Computed values

gaseous SbH⁻, doublet, anion of: antimony monohydride / ωB97X-D3(BJ) / ZPE correction 0.115 eV / harmonic frequency ωe 1861 1/cm
self-trapped holes (a peroxide at charge +2) in amorphous InGaZnO4 (cooled at 3 K/ps), on atoms within a few Å of an O site at the top of the valence band, originally bonded to Ga at 1.82 Å, Zn at 1.89 Å, Zn at 1.90 Å / r2SCAN meta-GGA (remark: a learned potential made the glass; not checked against measurements, and a related check on crystals missed; a single hole may be bound too weakly; one site in one model; includes a lasting rearrangement of the glass; the holes would rather be in the valence band) / (+/0) donor level below the conduction band 1.66 eV / (+/0) donor level above the valence band -0.10 eV
Cu2O(100) with 5.6 bridging OH/nm² (model of native copper oxide), tetrakis(dimethylamido)hafnium adsorbed on a full inhibitor layer of acetylacetone (enol) (bound by Hacac + OH* → C5H7O2* + H2O; 2.8 per nm²), 1.43 nm² periodic slab, gas held at 10 Pa / transition-state theory on r²SCAN+rVV10 (remark: not checked against measurements; with estimated vibrations) / log10(θ) at adsorption-desorption equilibrium for the intact molecule, 250 °C, reactions ignored -10.1
pristine GaAs(110), C atom (in C2H5Zn; bonded to 2 H, C and Zn) of reacted ZnEt2 (split into C2H5Zn (on As) and C2H5 (on Ga)), adsorbate coverage of 0.74 per nm² / PBEsol ΔSCF on r²SCAN+rVV10 geometries (remark: its lab check passed, but had no case like this; other products may be lower) / C 1s XPS peak position on a binding-energy scale zeroed at the adsorbate-free surface's vacuum level and calibrated with one measured line 288.71 eV
surface dissociation step Si3H8* + * → SiH3SiHSiH3* + H* on Co/Si-terminated CoSi(100) / r²SCAN+rVV10//rev-vdW-DF2 (remark: the same calculation in rev-vdW-DF2 missed its lab check; an adsorbate has partly split; it probably has a faster way to split; no saddle was found on the path; the slab's lower magnetic state isn't used) / E_max(proposed path) − E(adsorbed reactant) 0.31 eV
clean (110) surface of molybdenum in comparison with amorphous SiO2 bearing 4.1 OH per square nanometer, initial uptake of bis(cyclopentadienyl)dihydridomolybdenum with no inhibitor, P_prec = 10 Pa / transition-state theory on r²SCAN+rVV10 (no better than guessing on published processes) (remark: this method missed its lab check on sticking probabilities; first steps on ideal surfaces, not a film's selectivity; one patch of a glass that a learned potential made; the slab has a lower form; this approach missed its lab check on selectivity; uptake on Mo(110) may be too high; uptake on SiO2 may be too high) / base-10 logarithm of the uptake rate on Mo(110) relative to SiO2 at 350 °C 6.5
removal of one bromine atom from an isolated MgBr(NH2) molecule to leave Mg(NH2) / B2GP-PLYP-D3(BJ)//ωB97X-D3(BJ) (remark: not checked against measurements) / ΔE_diss(0 K) 4.19 eV
gas-phase reaction B(nPr)3 → B(nPr)2 + nPr / a collision-limit estimate on PBE0-D3(BJ) (remark: not checked against measurements) / common logarithm of an upper bound on the high-pressure-limit rate constant in s⁻¹ at 200 °C -23.3 / common logarithm of an upper bound on the high-pressure-limit rate constant in s⁻¹ at 300 °C -15.6 / common logarithm of an upper bound on the high-pressure-limit rate constant in s⁻¹ at 400 °C -10.2
amorphous In-Zn oxide (In:Zn = 1:5), O atom (bonded to 1 In and 2 Zn; 3.60 Å from the defect) at interstitial H (charge -1; as H on metal; nearest metals Zn at 1.6 Å, In at 2.1 Å, Zn at 2.6 Å, Zn at 3.2 Å and Zn at 3.2 Å) / r2SCAN meta-GGA (remark: such values missed their lab check; a learned potential made the glass; usually not the lowest form at this charge; the sign means little, as η is near 1) / oxygen-17 quadrupolar coupling C_Q 3.56 MHz / asymmetry parameter η of the electric field gradient tensor 0.90
Ge-doped antipolar orthorhombic Pbca Hf0.5Zr0.5O2 with 6.25% of the cation sites occupied by Ge, in-plane lattice fixed to the polar phase's (111) plane at 0% biaxial strain, most stable orientation of this phase, one Hf15Zr15Ge2O64 special quasirandom structure / HSE06 on r²SCAN+rVV10 geometries (remark: not checked against measurements) / highest occupied state relative to that of the polar Pca2_1 film (anion alignment) 0.13 eV / conduction-band-minimum shift from the polar Pca21 film's value, anion-aligned -0.37 eV
amorphous phase of Nb2O5, one Ar atom, one amorphous cell, at its Nb7O7 ring bottleneck, nearest atom 1.84 Å from the center in the gas-free matrix, minimum penetrant–matrix distance Ar–O 2.46 Å / r²SCAN on r²SCAN+rVV10 geometries (remark: not checked against measurements; a learned potential made the glass; bonds of the glass change) / permeation barrier (highest point on the lowest-barrier path through the glass, relative to the free gas) 2.67 eV / Ea for diffusion (highest transition state on the easiest route through the glass vs. the most stable site) 2.15 eV
reaction Ru(chd)(CO)3* → Ru(CO)3* + chd* on Ru(0001) precovered with 3.8 NH per nm², 1.59 nm² cell, chd: 1,3-cyclohexadiene / optB88-vdW//rev-vdW-DF2 (remark: the same calculation in rev-vdW-DF2 missed its lab check on clean surfaces' barriers; the barrier may be too high, as the path starts above the reactants' lowest state; only an estimate, as no saddle converged) / activation energy from the adsorbed reactant 2.24 eV / transition-state energy referenced to the vapor-phase reactant -0.76 eV